## YSi (space group Cmcm), interstitial Y
DFT (r2SCAN) results
remark: not checked against measurements
activation volume for migration along the a axis: 8.9 Å3
attempt frequency for hops along the a axis (Vineyard theory): 3.4 THz
imaginary mode frequency at the transition state (absolute value), hop along a: 1.3 THz

## Cu2Al3 (space group No. 164), copper vacancy
DFT (r2SCAN) results
remark: not checked against measurements; a lower path may exist
pressure derivative of the migration enthalpy, ∂H_m/∂p, for jumps within the basal plane: 5.4 Å3
Vineyard prefactor of the jump rate, basal-plane hop: 95 THz
magnitude of the imaginary frequency at the saddle point for basal-plane migration: 3.0 THz

## Al3Hf (space group I4/mmm), interstitial Al, D022 structure
DFT (r2SCAN) results
remark: not checked against measurements
pressure derivative of the migration enthalpy, ∂H_m/∂p, for jumps within the basal plane: 4.2 Å3
Vineyard prefactor of the jump rate, basal-plane hop: 2.7 THz
magnitude of the imaginary frequency at the saddle point for basal-plane migration: 3.7 THz

## HfAl (space group Cmcm), Hf vacancy
DFT (r2SCAN) results
remark: not checked against measurements; a lower path may exist; uses lower magnetic states in which it wasn't relaxed
activation volume of migration along the b axis: 1.0 Å3
harmonic transition state theory (hTST) attempt frequency for jumps along b: 29 THz
absolute value of the imaginary vibrational frequency of the transition state for the hop along b: 2.8 THz

## ZrSi (space group No. 63), silicon vacancy
DFT (r2SCAN) results
remark: not checked against measurements
ΔV_m (c axis): 0.1 Å3
ν* (Vineyard), ∥ c: 5.4 THz
absolute value of the imaginary vibrational frequency at the transition state for the jump along the c axis: 4.8 THz

## Rh2Si (space group No. 62), silicon self-interstitial
DFT (r2SCAN) results
remark: not checked against measurements
activation volume for migration along the a axis: -1.2 Å3
attempt frequency for hops along the a axis (Vineyard theory): 5.9 THz
imaginary mode frequency at the transition state (absolute value), hop along a: 2.4 THz

## PdSi (space group No. 62), palladium self-interstitial
DFT (r2SCAN) results
remark: not checked against measurements
activation volume for migration along the a axis: -0.6 Å3
attempt frequency for hops along the a axis (Vineyard theory): 34 THz
imaginary mode frequency at the transition state (absolute value), hop along a: 1.9 THz

## NbSi2 (space group P6222), Nb vacancy
DFT (r2SCAN) results
remark: not checked against measurements; a lower path may exist
ΔV_m (c axis): 9.3 Å3
ν* (Vineyard), ∥ c: 45 THz
absolute value of the imaginary vibrational frequency at the transition state for the jump along the c axis: 1.3 THz

## Al3Li (space group No. 221), Al_Li–V_Li defect complex
DFT (r2SCAN) results
remark: not checked against measurements
migration volume: 6.8 Å3
Vineyard prefactor: 7.5 THz
magnitude of the imaginary frequency at the saddle point: 3.6 THz

## Al3Y (space group No. 194), aluminum vacancy
DFT (r2SCAN) results
remark: not checked against measurements
ΔV_m (c axis): 3.6 Å3
ν* (Vineyard), ∥ c: 5.8 THz
absolute value of the imaginary vibrational frequency at the transition state for the jump along the c axis: 4.0 THz

## Al2Y (space group No. 227), aluminum self-interstitial
DFT (r2SCAN) results
remark: not checked against measurements
migration volume: 1.7 Å3
Vineyard prefactor: 3.4 THz
magnitude of the imaginary frequency at the saddle point: 1.0 THz

## TiSi (space group Pnma), Si on Ti's site paired with one Ti vacancy
DFT (r2SCAN) results
remark: not checked against measurements; its lowest form is 2 × Ti vacancy plus Si interstitial; a lower path may exist; uses lower magnetic states in which it wasn't relaxed
ΔV_m (c axis): 7.1 Å3
ν* (Vineyard), ∥ c: 7.2 THz
absolute value of the imaginary vibrational frequency at the transition state for the jump along the c axis: 1.8 THz

## HfSi (space group No. 62), silicon vacancy
DFT (r2SCAN) results
remark: not checked against measurements
ΔV_m (c axis): 11.0 Å3
ν* (Vineyard), ∥ c: 9.3 THz
absolute value of the imaginary vibrational frequency at the transition state for the jump along the c axis: 4.1 THz

## Cu3Al (space group Pmmn), interstitial Cu, with the a axis shorter than b
DFT (r2SCAN) results
remark: not checked against measurements
ΔV_m (c axis): 0.3 Å3
ν* (Vineyard), ∥ c: 1.9 THz
absolute value of the imaginary vibrational frequency at the transition state for the jump along the c axis: 0.9 THz

## NiSi2 (space group No. 225), nickel vacancy
DFT (r2SCAN) results
remark: not checked against measurements
migration volume: 5.1 Å3
Vineyard prefactor: 12 THz
magnitude of the imaginary frequency at the saddle point: 4.3 THz

## AuAl2 (space group No. 225), V_Au–V_Al complex
DFT (r2SCAN) results
remark: not checked against measurements; a lower path may exist
migration volume: -7.0 Å3
Vineyard prefactor: 210 THz
magnitude of the imaginary frequency at the saddle point: 1.0 THz